{"formula": "K3Na3SbAs2H3", "sg": "R3", "xc": "r²SCAN+D3(BJ)-ATM", "hole mass (harmonic mean over directions) [m_e]": 0.848}
{"formula": "TlInBr2Cl", "sg": "P1", "xc": "DFT-r2SCAN", "remark": "doubtful", "hole mass (harmonic mean over directions) [m_e]": 0.893}
{"formula": "K2MoOBr5", "sg": "I4mm", "xc": "DFT (LDA)", "remark": "doubtful: the gap is so narrow that the bands may be inverted", "hole mass (harmonic mean over directions) [m_e]": 1.914}
{"formula": "Cs2LiAlCl6", "sg": "Fm-3m", "xc": "DFT-PBEsol", "remark": "doubtful", "hole mass (harmonic mean over directions) [m_e]": 1.349}
{"formula": "Zn4S2SeTe", "sg": "I-4", "xc": "DFT-r2SCAN", "hole mass (harmonic mean over directions) [m_e]": 0.386}
{"formula": "ordered Ba0.5Sr0.25Ca0.25O", "sg": "P2/m", "xc": "TASK", "hole mass (harmonic mean over directions) [m_e]": 1.173}
{"formula": "In3Al2P5", "sg": "Imm2", "xc": "r²SCAN+D3(BJ)", "hole mass (harmonic mean over directions) [m_e]": 0.287}
{"formula": "FrGaO2", "sg": "I-42d", "xc": "AM05", "hole mass (harmonic mean over directions) [m_e]": 2.359}
{"formula": "Li2BaSiO4", "sg": "I-42m", "xc": "TASK", "hole mass (harmonic mean over directions) [m_e]": 1.269}
{"formula": "BaSrAuSb", "sg": "F-43m", "xc": "DFT-r2SCAN", "hole mass (harmonic mean over directions) [m_e]": 0.238}
{"formula": "AgZn2I5", "sg": "P1", "xc": "AM05+U", "remark": "doubtful", "hole mass (harmonic mean over directions) [m_e]": 2.539}
{"formula": "Mg2SiSeS3", "sg": "P1", "xc": "DFT-r2SCAN", "remark": "doubtful", "hole mass (harmonic mean over directions) [m_e]": 1.343}
{"formula": "Rb2AcYTe3S", "sg": "Pm", "xc": "DFT-r2SCAN", "hole mass (harmonic mean over directions) [m_e]": 0.493, "highest zone-centre vibration of the computed cell [cm⁻¹]": 207.8, "energy of mixing from Rb2AcYTe4 and Rb2AcYS4 in the P2/m structure [meV/atom]": 41.01}
{"formula": "ordered Hg0.25Zn0.75S0.25Se0.75", "sg": "Cm", "xc": "DFT-r2SCAN", "hole mass (harmonic mean over directions) [m_e]": 0.262}
{"formula": "Ba4Li3AgAs4", "sg": "Imm2", "xc": "DFT-r2SCAN", "hole mass (harmonic mean over directions) [m_e]": 0.292}
{"formula": "CsGaC2S6", "sg": "R-3", "xc": "WC", "hole mass (harmonic mean over directions) [m_e]": 1.216}